Calculated properties

formula	symmetry	functional	energy of formation [eV/atom]
PO2Cl3	P21	r²SCAN+D4	-1.1